Formula; System; Theory; Remark; Enthalpy at 298 K with respect to the infinitely separated reactants [kJ mol⁻¹]
intermediate of the gas-phase ligand exchange ScCp2Cl + Al(CH3)3 → Sc(CH3)Cp2 + Al(CH3)2Cl; singlet state, after bond formation but before bond cleavage; PW6B95-D3(BJ)//ωB97X-D3(BJ); not checked against measurements; -121.1
reactant complex of the gas-phase abstraction Rh(EtCp)(CO)2 + NH2 → Rh(cyclo[C(CH2CH2)CHCHCHCH])(CO)2 + NH3; multiplicity = 2; PW6B95-D3(BJ)//ωB97X-D3(BJ); not checked against measurements; -14.6
the reactant complex of the gas-phase abstraction WH2Cp2 + CF3 → WHCp2 + CHF3; doublet; PW6B95-D3(BJ)//ωB97X-D3(BJ); "not checked against measurements; strong spin-orbit coupling is left out"; -38.2
reactant complex of the gas-phase protolysis Pt(acac)2 + H2O2 → Pt(acac)(OOH) + Hacac; "singlet; Hacac: acetylacetone (enol), acac: acetylacetonate"; PBE0-D3(BJ)//ωB97X-D3(BJ); not checked against measurements; -32.9